First-principles data

Q: What does r2SCAN give for the W_Ru + N_i defect complex in Ru (P6₃/mmc, No. 194) (supercell of 96 sites, pair distance 4.56 Å, 1 shared host neighbour, N with 6 neighbouring Ru) (remark: not checked against measurements; may not be converged with the k-mesh)?
A: The E_bind (> 0 attractive, < 0 repulsive) is 0.011 eV.

Q: What does HSE06+rVV10 on r2SCAN+rVV10 geometries give for single Re atom on unsupported 1H-phase WS₂ monolayer with one substitutional O at an upper-face S site (remark: the same calculation in r2SCAN+rVV10 missed its lab check; a lower state that displaces an atom of the sheet isn't counted)?
A: The adsorption energy at the most stable site, relative to the isolated atom (positive = bound) is 2.17 eV and the most favourable site energy, adatom on the perfect sheet taken as zero is -1.34 eV.

Q: What does HSE06+rVV10 on r2SCAN+rVV10 geometries give for one Mn atom on free-standing monolayer 1H-MoSe2 with two neighbouring empty Se columns (remark: the same calculation in r2SCAN+rVV10 missed its lab check)?
A: The adsorption energy at the most stable site, relative to the isolated atom (positive = bound) is 3.40 eV and the most favourable site energy, adatom on the perfect sheet taken as zero is -2.72 eV.

Task: estimate the HSE06-D3(BJ) on r2SCAN+rVV10 geometries result for one H atom on suspended monolayer hexagonal BN with a tetravacancy of one N and its three bonded neighbours (remark: barely checked against measurements).
Answer: adsorption energy at the most favorable site (isolated-atom reference, positive if exothermic) 4.64 eV, energy relative to ½ H₂, at its deepest site -2.38 eV and energy of the most stable site referenced to the pristine-sheet adatom -4.61 eV